{"compound": "InGaZnO4 in the amorphous state", "system": "metal with a share of the trapped electrons at an O vacancy holding one H (charge -1; with two electrons trapped on metals)", "method": "HSE06 ΔSCF on r2SCAN geometries", "remark": "not checked against measurements; a learned potential made the glass; some sites may ionize in a larger cell; some sites aren't minima in HSE06; some sites include a lasting rearrangement of the glass; most sites are probably less stable than at charge +1", "1-sigma scatter of the Ga 2p core-electron binding energy shift (ΔCEBE) across 36 sites where the atom concerned is gallium [eV]": 0.30}